DFT results

An O atom (neighbours Ga at 1.84 Å (which has 5 O), Zn at 1.87 Å (4 O), Zn at 1.89 Å (4 O)) in amorphous In-Ga-Zn oxide (In:Ga:Zn = 2:1:1) (defect-free, quenched sample 6, 1 eV broadening, energy scale calibrated to ZnO's measured peak) was studied in r2SCAN with a full core hole (remark: not checked against measurements; a learned potential made the glass), where its peak cross-section of the O K-edge absorption (1st of 3 peaks) equals 1.22 Mb, its peak cross-section of the O K-edge absorption (2nd of 3 peaks) equals 0.87 Mb and its peak cross-section of the O K-edge absorption (3rd of 3 peaks) equals 0.53 Mb. Within HISS, a near-interface Ga dangling bond (3 × N back bonds) with SH added, Si3N4 on polar GaN faces (interface 1 (Si3N4 on Ga-polar GaN(0001)), 0.6 Å into the GaN) (remark: one site in one model; a metastable level in HSE06; the glass itself may hold the carrier; a lower structure may be missing; the passivant also bonds to other atoms; a nearby site is lower; a lower state of another sort isn't counted; the defect moves or rebonds away from this site; the carrier is trapped on other atoms nearby; its depth differs with its charge; the same calculation in HSE06 missed its lab check) is found to have a transition level above valence band of GaN (+1/0) of 0.83 eV. The band of the O-H stretch of hydrogen-bonded OH bonded to three La (one mode per cell) at the reacting site after the step O-H* + O-HfCl3* → (O)2HfCl2* + HCl (earlier: HfCl4 binds at O-H and loses Cl as HCl) on hydroxylated (0001) face of La2O3 in the hexagonal phase with an areal density of 10.0 OH per nm² (slab model with a cell area of 1.2 nm²) was studied in PBEsol (remark: not checked against measurements; one of several forms of this termination; the product may have lower forms), where its infrared intensity (per cell, field normal to the surface) equals 80 km/mol. the surface step chd* → cyclo[CH2CHCHCHCHCH]* + H* on the Mo(110) surface carrying 2.9 preadsorbed (CH3)3CN per nm² (1.75 nm² cell, chd: 1,3-cyclohexadiene) was studied in harmonic transition-state theory on rev-vdW-DF2 (remark: this method missed its lab check on clean surfaces' barriers; any barrier to entering the layer is left out; may be too fast, as any rise to the separated fragments isn't counted), where its log10 of the reaction probability per collision from the gas (300 °C, if the layer doesn't block it) equals 0.0.